1. α-cristobalite SiO$_{2}$(101) with a single-silanol density of 4.9 nm⁻², band of the antisymmetric Mo-C stretch of C bonded to Mo and O (mixed with the skeletal bend at C bonded to Mo and O; skeletal bend at Mo bonded to five C and O; 3 modes per cell) at the reacting site after the step Mo(CO)6 → Mo(CO)5* + CO, 1.6 nm² cell: rev-vdW-DF2 (remark: such values missed their lab check in r2SCAN+rVV10; the product may have lower forms; less sure, as it couples to atoms that were held) intensity-weighted band centre (harmonic) 366 1/cm
2. monoclinic HfO2 (space group P21/c), Ta on Hf's site next to interstitial N, in its lowest form at each charge: HSE (remark: not checked against measurements) relaxation volume in charge state 0 3.3 Å^3, dE_f/dε for biaxial strain in the (001) plane, tension positive, q = 0 71 meV/%, formation energy change per unit tensile strain under [100] uniaxial stress, defect charge 0 -14 meV/%
3. amorphous indium gallium oxide with an atomic In:Ga ratio of 3:1, O atom (bonded to 1 In and 2 Ga; 3.20 Å from the defect) at interstitial H (charge +1; as a hydroxyl; nearest metals In at 2.6 Å, In at 2.6 Å, In at 2.6 Å, In at 2.8 Å and In at 3.2 Å): r²SCAN (remark: such values missed their lab check; a learned potential made the glass; includes a lasting rearrangement of the glass) ¹⁷O quadrupolar coupling constant C_Q 5.27 MHz, quadrupolar asymmetry parameter η$_{Q}$ 0.22
4. cubic ordered In$_{0.25}$Al$_{0.75}$P (space group No. 215), point defect C$_{\mathrm{i}}$, an ordered alloy: r2SCAN with HSE06 band edges (remark: a lower state may be missing; a charge may not be stable; such peaks were too low in GaN) PL band maximum ħω_max for radiative capture of a VBM hole in charge state 0 1.26 eV
5. amorphous indium gallium oxide with an atomic In:Ga ratio of 1:1, Ga atom (bonded to 4 O; 2.95 Å from the defect) at an O vacancy holding two H (charge 0; as two H on metals; the missing O was bonded to 2 In and 1 Ga; nearest metals Ga at 1.7 Å, In at 2.2 Å, In at 2.2 Å, In at 3.6 Å and Ga at 3.7 Å): r²SCAN (remark: such values missed their lab check; a learned potential made the glass) ⁷¹Ga quadrupolar coupling constant C_Q 19.8 MHz, quadrupolar asymmetry parameter η$_{Q}$ 0.35
6. Sb_5 cluster on Si(100)-(2×1) with H on both dimer atoms, one apiece: r2SCAN+rVV10 (remark: this method missed its lab check; reactions weren't searched for, so a lower one may exist) energy of the configuration with broken surface bonds relative to the lowest-energy intact one -0.05 eV
7. amorphous indium gallium oxide with an atomic In:Ga ratio of 1:5, O atom (bonded to 1 In and 2 Ga; 3.43 Å from the defect) at an O vacancy with two H 4.2 and 7.2 Å away (charge +2; as one H on metal and a hydroxyl; the missing O was bonded to 3 Ga; the metals nearest to the vacant site are Ga at 1.9 Å, Ga at 2.2 Å, Ga at 2.3 Å, Ga at 3.0 Å and Ga at 3.0 Å): r²SCAN (remark: not checked against measurements; a learned potential made the glass; without the cell's charged background, about 0.2 eV higher per unit of positive charge; with the core hole its sign may differ) initial-state O 1s core-level binding energy shift relative to the O average in the defect-free film 0.26 eV, defect-induced initial-state shift in the O 1s binding energy of the same atom -0.53 eV
8. amorphous LaAlO$_{3}$ network, reaction La-O + HBr → La-Br + H-O of one molecule with one La-O bond, at one 2.43 Å bond picked as typical, with the attacked La bonded to 8 O, and the leaving O to 4 La at angles of 103°, 105° and 110° to the bond: r2SCAN+rVV10 (remark: a learned potential made the glass; other bonds change too; the molecule falls apart with no barrier; the attacked bond doesn't fully break; includes a lasting rearrangement of the glass) zero-point contribution to the energy of reaction (referenced to the isolated molecule and pristine glass) 0.18 eV